Calculated properties

Within PBE0-D3(BJ), gaseous NbH(NMe2)4 is found to have a dipole moment of 1.73 D, a HOMO energy of -5.71 eV, a calculated HOMO-LUMO gap of 5.35 eV, a zero-point energy of 878.6 kJ/mol, a standard entropy at 298 K of 616 J/(mol K) and a harmonic wavenumber of the strongest infrared band of 2970 cm-1.
Within PBE0-D3(BJ), gaseous Ga(NMe2)(OiPr)2 is found to have a dipole moment of 1.47 D, a HOMO energy of -6.27 eV, a calculated HOMO-LUMO gap of 5.88 eV, a zero-point energy of 731.2 kJ/mol, a standard entropy at 298 K of 555 J/(mol K) and a harmonic wavenumber of the strongest infrared band of 2978 cm-1.
the Ni + W system (two neutral atoms in free space) (lowest electronic state found, positive when W carries the partial positive charge) was studied in scalar-relativistic r2SCAN, where its dipole moment (0.8 Å apart) equals 2.45 D, its dipole moment (0.9 Å apart) equals 2.48 D, its dipole moment (1 Å apart) equals 2.34 D, its dipole moment (1.1 Å apart) equals 2.11 D, its dipole moment (1.2 Å apart) equals 1.98 D and its dipole moment (1.3 Å apart) equals 1.90 D.
Within scalar-relativistic r2SCAN, the Cu + Xe system (two neutral atoms in free space) (lowest electronic state found, positive when Xe carries the partial positive charge) is found to have a dipole moment (2.2 Å apart) of 3.07 D, a dipole moment (2.4 Å apart) of 2.81 D and a dipole moment (2.6 Å apart) of 2.44 D.
Within PBE0-D3(BJ), gaseous NbCl5(PMe3) is found to have a dipole moment of 5.91 D, a HOMO energy of -7.84 eV, a calculated HOMO-LUMO gap of 4.21 eV, a zero-point energy of 319.4 kJ/mol, a standard entropy at 298 K of 551 J/(mol K) and a harmonic wavenumber of the strongest infrared band of 376 cm-1.
Within scalar-relativistic r2SCAN, the Ge + Hg system (two neutral atoms in free space) (lowest electronic state found, positive when Hg carries the partial positive charge) is found to have a dipole moment (0.8 Å apart) of -1.51 D, a dipole moment (0.9 Å apart) of -0.33 D, a dipole moment (1 Å apart) of -0.95 D, a dipole moment (1.1 Å apart) of -1.02 D, a dipole moment (1.2 Å apart) of -0.41 D and a dipole moment (1.3 Å apart) of 0.04 D.
Within ωB97M-V without VV10//ωB97X-D3(BJ), gaseous Mo(PH3) (name: (phosphine)molybdenum) (remark: a species has a lower, rearranged form) is found to have a dipole moment of 3.95 D.
the Si + Pt system (two neutral atoms in free space) (lowest electronic state found, positive when Pt carries the partial positive charge) was studied in scalar-relativistic r2SCAN, where its dipole moment (1.2 Å apart) equals -2.11 D, its dipole moment (1.3 Å apart) equals -1.33 D, its dipole moment (1.4 Å apart) equals -0.88 D, its dipole moment (1.5 Å apart) equals -0.62 D, its dipole moment (1.6 Å apart) equals -0.49 D and its dipole moment (1.8 Å apart) equals -0.51 D.
Within rev-vdW-DF2, gaseous Bi(C7H14NS2)3 (C7H14NS2 has SMILES CCCCN(CC)C(=S)[S-]) (from the crystal with space group P-1, 2 formula units per primitive cell) is found to have a dipole moment of 4.59 D and a mean Bi-S bond length of 2.820 Å.
the Nb + In system (two neutral atoms in free space) (lowest electronic state found, positive when In carries the partial positive charge) was studied in scalar-relativistic r2SCAN, where its dipole moment (2.4 Å apart) equals -1.13 D.
the Li + Ni system (two neutral atoms in free space) (lowest electronic state found, positive when Ni carries the partial positive charge) was studied in scalar-relativistic r2SCAN, where its dipole moment (0.3 Å apart) equals -1.15 D, its dipole moment (0.35 Å apart) equals -1.32 D, its dipole moment (0.4 Å apart) equals -1.47 D, its dipole moment (0.45 Å apart) equals -1.62 D, its dipole moment (0.5 Å apart) equals -1.78 D and its dipole moment (0.6 Å apart) equals -2.17 D.
Within ωB97M-V without VV10//ωB97X-D3(BJ), gaseous SCl3 (name: sulfur trichloride) is found to have a dipole moment of 0.93 D.
an isolated pair of neutral Cs and Os atoms (lowest electronic state found, positive if the Os end is positive) was studied in scalar-relativistic r2SCAN, where its dipole moment (0.4 Å apart) equals -1.71 D, its dipole moment (0.45 Å apart) equals -2.72 D, its dipole moment (0.5 Å apart) equals -3.13 D, its dipole moment (0.6 Å apart) equals -3.78 D, its dipole moment (0.7 Å apart) equals -5.19 D and its dipole moment (0.8 Å apart) equals -3.68 D.
gaseous Al3(OMe)3Cl6 (from the crystal with space group P21/c, 4 formula units per primitive cell) was studied in rev-vdW-DF2, where its dipole moment equals 2.28 D, its lowest harmonic wavenumber equals 18 cm-1, its mean Al-Cl bond length equals 2.107 Å and its mean Al-O bond length equals 1.834 Å.
gaseous InH3(NHMe2) was studied in PBE0-D3(BJ), where its dipole moment equals 4.56 D, its HOMO energy equals -7.28 eV, its calculated HOMO-LUMO gap equals 6.72 eV, its zero-point energy equals 297.0 kJ/mol, its standard entropy at 298 K equals 363 J/(mol K) and its harmonic wavenumber of the strongest infrared band equals 1749 cm-1.
the As + I system (two neutral atoms in free space) (lowest electronic state found, positive when I carries the partial positive charge) was studied in scalar-relativistic r2SCAN, where its dipole moment (0.3 Å apart) equals -2.56 D, its dipole moment (0.35 Å apart) equals 0.00 D, its dipole moment (0.4 Å apart) equals 0.50 D, its dipole moment (0.45 Å apart) equals -2.26 D, its dipole moment (0.5 Å apart) equals -3.12 D and its dipole moment (0.6 Å apart) equals 0.19 D.
gaseous W(C9H14Si)(CO)3 (C9H14Si has SMILES C[Si](C)(C)c1ccccc1) (from the crystal with space group P-1, 2 formula units per primitive cell, hypothetical packing copied from the Mo analogue) was studied in rev-vdW-DF2, where its dipole moment equals 6.44 D and its mean W-C bond length equals 2.227 Å.
Within scalar-relativistic r2SCAN, the Ne + Cs system (two neutral atoms in free space) (lowest electronic state found, positive when Cs carries the partial positive charge) is found to have a dipole moment (3.25 Å apart) of -0.98 D.
gaseous ZnCl(acac) (acac: acetylacetonato) was studied in PBE0-D3(BJ), where its dipole moment equals 6.05 D, its HOMO energy equals -7.41 eV, its calculated HOMO-LUMO gap equals 5.54 eV, its zero-point energy equals 299.7 kJ/mol, its standard entropy at 298 K equals 429 J/(mol K) and its harmonic wavenumber of the strongest infrared band equals 1645 cm-1.
Within PBE0-D3(BJ), gaseous GaCl2(hmds) (hmds: bis(trimethylsilyl)amido) is found to have a dipole moment of 2.91 D, a HOMO energy of -7.33 eV, a calculated HOMO-LUMO gap of 6.21 eV, a zero-point energy of 607.4 kJ/mol, a standard entropy at 298 K of 622 J/(mol K) and a harmonic wavenumber of the strongest infrared band of 964 cm-1.
the Be + Rh system (two neutral atoms in free space) (lowest electronic state found, positive when Rh carries the partial positive charge) was studied in scalar-relativistic r2SCAN, where its dipole moment (0.9 Å apart) equals -2.07 D, its dipole moment (1 Å apart) equals -0.41 D, its dipole moment (1.1 Å apart) equals 0.59 D, its dipole moment (1.2 Å apart) equals 0.86 D, its dipole moment (1.3 Å apart) equals 1.07 D and its dipole moment (1.4 Å apart) equals 1.14 D.
Within scalar-relativistic r2SCAN, the Zn + As system (two neutral atoms in free space) (lowest electronic state found, positive when As carries the partial positive charge) is found to have a dipole moment (2 Å apart) of -2.96 D, a dipole moment (2.2 Å apart) of -0.08 D and a dipole moment (2.4 Å apart) of -0.34 D.
gaseous AlCl3 (from the crystal with space group C2/m, 2 formula units per primitive cell) was studied in rev-vdW-DF2, where its dipole moment equals 0.00 D and its lowest harmonic wavenumber equals 140 cm-1.
the Tc + I system (two neutral atoms in free space) (lowest electronic state found, positive when I carries the partial positive charge) was studied in scalar-relativistic r2SCAN, where its dipole moment (2.4 Å apart) equals -0.30 D.